{"compound": "YPd4Al3", "space_group": "No. 166", "system": "neutral antisite palladium on the yttrium sublattice (Pd_Y), 32-atom simulation cell, with respect to the elemental phases", "method": "r²SCAN", "formation energy E_f [eV]": 2.39}
{"compound": "ordered CuIn1.5Ga0.5", "space_group": "No. 115", "system": "substitutional tin on the indium site (Sn_In) (site 2 of 3), substituted fraction x = 1/12", "method": "PET-MAD-S 1.6 (machine-learned potential)", "substitution energy E_sub [eV]": 0.16}
{"compound": "ZrSn2S5Se", "space_group": "No. 8", "system": "nanosheet, number of layers: 1", "method": "rVV10", "heat of formation [eV/atom]": -0.71}
{"compound": "Mn2Fe2PdNi3(110)", "space_group": "No. 123", "system": "9.3-Å-thick slab", "method": "PBEsol", "average nearest-neighbor distance ⟨d_NN⟩ [angstrom]": 2.438, "separation of the film's two opposite outermost atomic planes [angstrom]": 7.858, "shortest interatomic distance d_min [angstrom]": 2.367}
{"compound": "Si4CGe3", "space_group": "No. 25", "system": "neutral silicon vacancy (V_Si) (next to 4 Ge), 32-atom simulation cell, with respect to the elemental phases", "method": "r²SCAN+rVV10", "formation energy E_f [eV]": 2.21}
{"compound": "Ti2Ni2GeSi(110)", "space_group": "No. 26", "system": "9.7-Å-thick slab", "method": "HSE06", "remark": "doubtful: it includes the strain energy of another functional's geometry", "surface energy per unit area [J/m^2]": 2.83}
{"compound": "Cd5Zn2S7", "space_group": "Cm", "system": "neutral Cd vacancy (site 3 of 5), 28-atom cell", "method": "TASK", "computed largest E_g near the Fermi energy [eV]": 2.959, "computed energy of the lowest unoccupied state relative to the highest occupied state [eV]": 0.000}
{"compound": "Zr4IrPt7Ag4", "space_group": "No. 12", "system": "near pair", "method": "HSE06", "density of states within about 0.4 eV of the Fermi energy [states/eV per atom]": 0.311}
{"compound": "LaScNi10", "space_group": "No. 47", "system": "neutral nickel vacancy (V_Ni) (site 5 of 5), 24 atoms per supercell", "method": "r²SCAN", "density of states within about 0.4 eV of the Fermi energy [states/eV per atom]": 0.921, "spin polarisation near the Fermi level [%]": -51.41, "total magnetic moment per cell [μB]": 7.109, "highest spin magnetic moment among all atomic sites [μB]": 0.591}
{"compound": "Sr2Ca6IrPd", "space_group": "No. 225", "method": "r²SCAN", "density of states within about 0.4 eV of the Fermi energy [states/eV per atom]": 0.690}
{"compound": "Nb5AsTe2", "space_group": "P1", "system": "middle pair", "method": "r²SCAN+SOC", "remark": "doubtful: it includes the strain energy of another functional's geometry", "pairwise interaction energy ΔE_int (positive = repulsive) [eV]": -0.559}
{"compound": "MgSO4", "space_group": "Pmn21", "system": "neutral O vacancy (site 2 of 3), 24-atom cell", "method": "HSE06", "computed largest E_g near the Fermi energy [eV]": 7.244, "computed energy of the lowest unoccupied state relative to the highest occupied state [eV]": 7.244}
{"compound": "NiCo2Te4", "space_group": "I41/amd", "system": "neutral Co-on-Ni antisite, 28-atom cell, from the pure elements", "method": "rMS-RPBEl", "remark": "doubtful: it includes the strain energy of another functional's geometry", "formation energy E_f [eV]": 0.76}
{"compound": "Pd2InAl", "system": "(110) film, about 9 Å thick, with Hf for the outermost Al", "method": "rMS-RPBEl", "computed E_g [eV]": 0.00}
{"compound": "Zr3VIn2C2(11-20)", "space_group": "No. 156", "system": "4.9-Å-thick slab", "method": "PBEsol", "density of states within about 0.2 eV of the Fermi energy [states/eV per atom]": 0.747}
{"compound": "Ti3SiCN", "space_group": "P-3m1", "system": "neutral N vacancy, 48-atom cell, from the pure elements", "method": "r²SCAN", "formation energy E_f [eV]": 3.73}
{"compound": "FrLuSe2(11-20)", "space_group": "No. 166", "system": "10.3-Å-thick slab", "method": "mBEEF", "remark": "doubtful: it includes the strain energy of another functional's geometry", "surface energy per unit area [J/m^2]": 0.40}
{"compound": "lanthanum orthoantimonate (LaSbO4)", "space_group": "No. 15", "method": "PBEsol", "G_H [GPa]": 62.85, "VRH Young's modulus [GPa]": 162.8, "Voigt-Reuss-Hill Poisson ratio ν_VRH": 0.295, "longitudinal sound velocity v_l (polycrystalline) [km s⁻¹]": 5.765, "polycrystalline shear wave velocity [km s⁻¹]": 3.107}
{"compound": "FePt2Ni5", "space_group": "No. 65", "system": "neutral nickel vacancy (V_Ni) (site 2 of 3), 32 atoms per supercell", "method": "HSE06", "total magnetic moment per cell [μB]": 34.09, "highest spin magnetic moment among all atomic sites [μB]": 3.617}
{"compound": "BaBiS2F(101)", "space_group": "No. 129", "system": "11.8-Å-thick slab", "method": "PBEsol", "ionization potential [eV]": 3.98}
{"compound": "Ti2InGa", "space_group": "P4/mmm", "system": "(110) surface, 8.1 Å film", "method": "HSE06", "density of states within about 0.2 eV of the Fermi energy [states/eV per atom]": 0.657}
{"compound": "Y2ScGaN4", "space_group": "No. 12", "system": "neutral antisite scandium on the gallium sublattice (Sc_Ga), 32-atom simulation cell, with respect to the elemental phases", "method": "r²SCAN", "formation energy E_f [eV]": -4.32}
{"compound": "PtIBrCl", "space_group": "No. 5", "method": "mBEEF", "remark": "doubtful: it includes the strain energy of another functional's geometry", "heat of formation [eV/atom]": -0.40}
{"compound": "Hf3MoRu2(110)", "space_group": "No. 123", "system": "9.1-Å-thick slab", "method": "r²SCAN+SOC", "density of states within about 0.2 eV of the Fermi energy [states/eV per atom]": 0.965}
{"compound": "Fe7Ni3(100)", "space_group": "No. 12", "system": "18.8-Å-thick slab", "method": "r²SCAN", "electron work function [eV]": 4.24}
{"compound": "Ni3PtSi4Ge4", "space_group": "No. 139", "method": "MACE-MPA-0 (machine-learned potential)", "bulk modulus [GPa]": 132}
{"compound": "Pd2Ni2Zn3", "space_group": "No. 166", "method": "MACE-MPA-0 (machine-learned potential)", "heat of formation [eV/atom]": -0.31}
{"compound": "Ho2CF2", "space_group": "No. 164", "method": "HSE06", "magnetic moment [Bohr magnetons per atom]": 1.60}
{"compound": "zinc diphosphide (ZnP2)", "space_group": "No. 33", "system": "substitutional antimony on the phosphorus site (Sb_P) (site 1 of 2), substituted fraction x = 1/16", "method": "DSH", "computed largest E_g near the Fermi energy [eV]": 1.720, "computed energy of the lowest unoccupied state relative to the highest occupied state [eV]": 1.720, "experimental value": "undoped ZnP2 (β, monoclinic): band gap 1.6 eV (single crystal, exciton series limit, exciton absorption series)"}
{"compound": "LaAuZnAs2(11-20)", "space_group": "No. 156", "system": "4.3-Å-thick slab", "method": "vdW-DF2", "electron affinity (EA) [eV]": 2.99}
{"compound": "Cu2ZnSiO4", "space_group": "No. 12", "system": "substitutional sulfur on the oxygen site (S_O) (4-fold site), substituted fraction x = 1/16", "method": "r²SCAN", "substitution energy E_sub [eV]": 3.70}
{"compound": "TiMnRh2", "space_group": "No. 123", "method": "r²SCAN+rVV10", "density of states within about 0.4 eV of the Fermi energy [states/eV per atom]": 0.291, "spin polarisation near the Fermi level [%]": 10.07, "highest spin magnetic moment among all atomic sites [μB]": 4.136}